Simulation summary

crystal  symmetry  system  functional  result
FeMnLi₂O₄  Pmm2  Mg substituting for Li (Mg_Li) (site 2 of 2), 25% Mg  DFT (PBEsol)  lattice constant a 2.870 Å; lattice constant b 4.154 Å; lattice constant c 5.938 Å; mean distance from the doped site to its 6 nearest neighbours 2.056 Å; change in volume per atom 8.447 %
PdNi  R-3m  -  DFT (PBEsol)  lattice constant a 2.652 Å; lattice constant c 12.52 Å; density 10.79 g/cm³; mean distance to the nearest neighbour 2.588 Å; mean distance from Ni to its 12 nearest neighbours 2.620 Å
BC₈  -  2D form, middle pair  DFT (PBE)  lattice constant a 7.545 Å; height between the outermost atoms 0.000 Å; shortest distance between the two B atoms 2.508 Å
InSc₄N₅  R-3m  Si substituting for N (Si_N) (site 1 of 3), 20% Si  DFT (PBEsol)  lattice constant a 3.208 Å; lattice constant c 43.44 Å; mean distance from the doped site to its 6 nearest neighbours 2.812 Å; change in volume per atom 12.53 %
WN  P6₃mc  O substituting for N (O_N), 1 in 18  DFT (PBEsol)  lattice constant a 2.877 Å; lattice constant c 6.436 Å; mean distance from the doped site to its 4 nearest neighbours 2.102 Å; change in volume per atom -0.094 %
HfZrGe2O8  I-4  -  DFT (PBE)  lattice constant a 4.906 Å; lattice constant c 10.67 Å
CeLaTa2S2  P4mm  Sc substituting for Ce, 1 in 4  DFT (PBE)  lattice constant a 3.882 Å; lattice constant c 9.415 Å; mean distance from the doped site to its 5 nearest neighbours 2.729 Å; change in volume per atom -1.742 %
HfSiSe  P4/nmm  Br substituting for Se, under -1% of biaxial strain in the (001) plane, 1 in 16  DFT (PBEsol)  lattice constant a 3.552 Å; lattice constant c 8.345 Å; mean distance from the doped site to its 4 nearest neighbours 2.760 Å; change in volume per atom 0.352 %
zinc blende SnC  -  B substituting for Sn (B_Sn), 25% B  DFT (PBE)  lattice constant a 4.769 Å; mean distance from the doped site to its 4 nearest neighbours 1.748 Å; change in volume per atom -17.19 %
AlBSb2  R3m  Si substituting for B, 1 in 7  r2SCAN meta-GGA  lattice constant a 4.092 Å; lattice constant c 20.32 Å; mean distance from the doped site to its 4 nearest neighbours 2.693 Å; change in volume per atom 3.048 %
GaInAs₂  P1  -  r2SCAN meta-GGA  lattice constant a 4.165 Å; lattice constant b 7.216 Å; lattice constant c 11.03 Å
ZnMgO₂  R-3m  -  DFT-LDA  lattice constant a 2.974 Å; lattice constant c 14.45 Å; density 5.480 g/cm³; mean distance to the nearest neighbour 2.087 Å; shortest distance between two atoms 2.078 Å